First-principles data

ωB97X-D3(BJ) run on transition state of the gas-phase ligand exchange ScCl3 + Si(CH3)3(N(CH3)2) → Sc(N(CH3)2)Cl2 + SiCl(CH3)3, singlet path finished: Si-Cl distance (forming bond) = 2.31 Å, Si-Cl Mayer bond order (forming bond) = 0.64
ωB97X-D3(BJ) run on the gas-phase abstraction SiCl(CH3)3 + SiCl3 → Si(CH3)3 + SiCl4 finished: Si-Cl distance (new bond in the second product) = 2.02 Å, Si-Cl Mayer bond order (new bond in the second product) = 1.25, Hirshfeld charge on the Si in the second product = 0.34 e
ωB97X-D3(BJ) run on the gas-phase ligand exchange SiH(N(CH3)2)3 + AlCl3 → SiHCl(N(CH3)2)2 + Al(N(CH3)2)Cl2 finished: Si-Cl distance (new bond in the first product) = 2.08 Å, Si-Cl Mayer bond order (new bond in the first product) = 1.10, Hirshfeld charge on the Si in the first product = 0.40 e, Al-N distance (new bond in the second product) = 1.75 Å, Al-N Mayer bond order (new bond in the second product) = 1.25, Hirshfeld charge on the Al in the second product = 0.55 e
ωB97X-D3(BJ) run on vapor-phase ligand metathesis of SiHCl3 with In(CH3)3 giving SiHCl2CH3 and In(CH3)2Cl finished: Si-Cl distance (reacting bond in the first reactant) = 2.03 Å, Si-Cl Mayer bond order (reacting bond in the first reactant) = 1.22, Hirshfeld charge on the Si in the first reactant = 0.35 e, In-C distance (reacting bond in the second reactant) = 2.15 Å, In-C Mayer bond order (reacting bond in the second reactant) = 1.03, Hirshfeld charge on the In in the second reactant = 0.60 e
ωB97X-D3(BJ) run on transition state of the gas-phase ligand exchange SiH2Cl2 + SiH4 → SiH3Cl + SiH3Cl, singlet path finished: Si-Cl distance (forming bond) = 2.47 Å, Si-Cl Mayer bond order (forming bond) = 0.51
ωB97X-D3(BJ) run on RhCl3 + SiH(CH3)3 → RhHCl2 + SiCl(CH3)3 TS (ligand exchange, gas phase), triplet path finished: Si-Cl distance (forming bond) = 2.57 Å, Si-Cl Mayer bond order (forming bond) = 0.34
ωB97X-D3(BJ) run on the transition state of the gas-phase protolysis SiHCl(OH)2 + H2O → SiH(OH)3 + HCl, singlet path finished: Si-Cl distance (breaking bond) = 2.42 Å, Si-Cl Mayer bond order (breaking bond) = 0.66, H-O distance (breaking bond) = 0.99 Å, H-O Mayer bond order (breaking bond) = 0.87, Si-O distance (forming bond) = 1.90 Å, Si-O Mayer bond order (forming bond) = 0.62